formula, case, theory, remark, free energy rise between the two structures that determine the ωB97M-V barrier (25 °C) [kJ/mol]
"breaking of the Si-C bond in a cluster model of SiC or SiCO, Si(OH)₃-CH₂CH₂SiH₃, through acid hydrolysis with H₃O⁺ in water", "3 further explicit waters, etchant at 1 mol/L, dissociative path", B3LYP-D4/C-PCM, "this method missed its lab check; probably too high, as the hydronium must stay beside the bond", 192.9
Ge–Ge oxidation in Ge(OH)₃–GeH₃ (Ge cluster model) by HO₂⁻(aq), "3 further explicit waters, etchant at 1 mol/L, multistep oxidation", B3LYP-D4/C-PCM, this method missed its lab check; ωB97M-V's barriers for Ge and SiGe are far above those from measured etch rates, 61.6
"reaction in water in which HF, acting with H₃PO₄, cleaves the Si–O bond of a SiF₃-OSiH₃ cluster used to model SiO₂", "3 further explicit waters, etchant at 1 mol/L, its parts already together, associative path", B3LYP-D4/C-PCM, this method missed its lab check, 33.7
cleavage of the Si–N bond of the silicon nitride cluster model Si(NH₂)₂F-NHSiH₃ by HCl in aqueous solution, "3 further explicit waters, etchant at 1 mol/L, its parts already together, associative path", B3LYP-D4/C-PCM, "this method missed its lab check; probably overstates the barrier, as another protonated group would leave first; ωB97M-V's Si-N barriers are far below those from measured etch rates", 109.2
"Si(GeH₃)₃-GeH₃ + HO₂⁻ reaction in aqueous solution (Si–Ge bond oxidation, SiGe cluster model)", "3 further explicit waters, etchant at 1 mol/L, multistep oxidation", B3LYP-D4/C-PCM, this method missed its lab check; ωB97M-V's barriers for Ge and SiGe are far above those from measured etch rates, 68.3
the aqueous cleavage of the Si-O bond of Si(OSiH3)2(NH2)-OSiH3 (a cluster model of silicon oxynitride) by OH⁻, "3 further explicit waters, etchant at 1 mol/L, associative path", B3LYP-D4/C-PCM, this method missed its lab check, 58.4
rupture of the Si–N bond of Si(NHSiH₃)(OSiH₃)(OH)-NHSiH₃ (a model cluster for silicon oxynitride) by a water molecule with the aid of H₃PO₄ in aqueous solution, "3 further explicit waters, etchant at 1 mol/L, associative path", B3LYP-D4/C-PCM, this method missed its lab check; ωB97M-V's Si-N barriers are far below those from measured etch rates, 45.6
wet-etch step in which H₃PO₄ in water breaks the Ga-O bond of the Ga₂O₃ cluster model Ga(OH)F(H₂O)-OGa(OH)₂(H₂O), "3 further explicit waters, etchant at 1 mol/L, a path on which the metal first binds the new group", B3LYP-D4/C-PCM, "this method missed its lab check; the metal has fewer neighbors than in many solids, so may react far more easily than its film; the metal may hold too few waters; ωB97M-V's barriers on metals are below measured ones; forms with a further bridge, which can be much lower, were left out", 48.2